DFT results

| formula | space group | case | functional | calculated band gap [eV] |
|---|---|---|---|---|
| InGeSn4Te6 | C2/m | - | r2SCAN meta-GGA | 0.00 |
| FrBaF3 | Pm-3m | - | DD-r2SCANH | 9.83 |
| Cu2ZnAl | Fm-3m | lattice parameters set to Ir2ZnAl values | vdW-DF-cx | 0.00 |
| BaGeF6 | Fm-3m | - | revTPSS | 6.70 |
| K2I3Br | C2/m | - | HSE06 hybrid DFT | 2.85 |
| Mg2CdS3 | Cc | - | r2SCAN+rVV10 | 3.08 |
| LiScNiSi | F-43m | (001) in-plane biaxial strain of -1.2% | PBEsol+DMFT | 0.67 |
| HfPt3Zr4N2 | Fmmm | - | DFT-LDA | 0.00 |